Simulation summary

bare RuAl(110), surface Ru atom (bonded to 6 Al and 4 Ru; level with the surface's top heavy atom; one of 8 alike) by PBEsol ΔSCF on r²SCAN+rVV10 geometries (remark: its lab check passed, but had no case like this) => core-level Ru 3d5/2 binding-energy shift (relative to the substrate's own line) -0.12 eV